Crystal & Space group & Case & Functional & Remark & Result \\
\hline
Au4NBr & I-4m2 & - & PET-MAD-S 1.6 (machine-learned potential) & - & frequency of the lowest Γ-point optical mode (negative values denote imaginary frequencies) 38.90 cm⁻¹ \\
Mo3AlC2 & P63/mmc & - & PET-OMAD-S (machine-learned potential) & - & volume 12.1 Å3/atom \\
CaAs2O6 & P-31m & - & DFT-PBE & - & me* 0.46 m_e \\
GeSi2 & P-3m1 & (0001) biaxial strain, ε = +2.4% & DFT-PBEsol & - & volume 21.6 Å3/atom \\
Sn3PbS2Se2 & - & sheet, +3% biaxial strain in its plane & DFT-PBE & doubtful & ionization potential 4.62 eV \\
Cu2F3 & R-3c & - & DFT-r2SCAN & - & net magnetic moment μ 0.20 μ_B/atom \\
MoCrGe2S2 & P2/m & (001) biaxial strain, ε = +1.5% & DFT-PBEsol & - & net magnetic moment μ 0.00 μ_B/atom \\
LaPrV2O6 & P4/mmm & - & DFT-r2SCAN & doubtful: it includes the strain energy of another functional's geometry & enthalpy of formation -3.22 eV atom⁻¹ \\
CrAl2N3 & Pmmn & - & DFT-r2SCAN & not the ground state & net magnetic moment μ 0.50 μ_B/atom \\
Fe2CoPd & P2/m & - & DFT-PBEsol & - & density of electronic states g(E) within roughly 0.2 eV on either side of the Fermi level 0.995 states/eV per atom; average Fermi velocity 2.709 10⁵ m/s; spin polarization near EF -69.77 %; maximum local spin moment 2.758 μB \\
TaIr2NiSi4 & Pm & - & DFT-PBEsol & - & density of electronic states g(E) within roughly 0.2 eV on either side of the Fermi level 0.426 states/eV per atom \\
CaCuF3 & P2/m & - & revPBE & doubtful: it includes the strain energy of another functional's geometry & enthalpy of formation -2.64 eV atom⁻¹ \\
Ni3Al & Fm-3m & - & PET-OMat-S (machine-learned potential) & without LO-TO splitting & top zone-centre optical mode 322 cm⁻¹ \\
GaAl2P3 & P3m1 & - & WC & - & me* 0.34 m_e \\
Sr2TiZrO6 & P4/mmm & - & SevenNet-l3i5 (machine-learned potential) & - & enthalpy of formation -3.15 eV atom⁻¹ \\
NiCuAl2 & R3m & on the lattice of NiAgAl2 & DFT-PBE & - & c-axis resistivity–mean free path product 11.49 10⁻¹⁶ Ω m² \\